Simulation summary

Compound	Case	Functional	Result
first transition state in the aqueous oxidation of the Ge-Ge bond of Ge(GeH3)2(OH)-GeH3 (a cluster model of germanium) by H2O2 with NH3	3 further explicit waters, etchant at 1 mol/L, its parts already together, multistep oxidation; at this point: Ge-O forms and H transfer	ωB97M-V/SMD//B3LYP-D4	Ge–Ge(leaving group) Wiberg bond index 0.96; charge of the central Ge in Knizia's intrinsic atomic orbital scheme 0.44 e; leaving-germanium IAO charge 0.27 e; WBI of the forming Ge–O bond 0.14
first intermediate in the aqueous cleavage of the Ge-Ge bond of Ge(OH)3-GeH3 (a cluster model of germanium) by HF2⁻ with NH4⁺	3 further explicit waters, etchant at 1 mol/L, its parts already together, associative path; at this point: adduct	ωB97M-V/SMD//B3LYP-D4	Ge–Ge(leaving group) Wiberg bond index 0.90; charge of the central Ge in Knizia's intrinsic atomic orbital scheme 1.36 e; leaving-germanium IAO charge 0.24 e; Wiberg bond order of the new Ge–F bond 0.32